DFT results

HISS gives hexagonal yttrium iron antimonide (Y6FeSb2) [P-62m] an electronic density of states near the Fermi level (within about 0.4 eV) of 0.479 states/eV per atom, a spin polarisation in the vicinity of the Fermi level of 7.35 % and a largest on-site spin moment of 2.720 μB.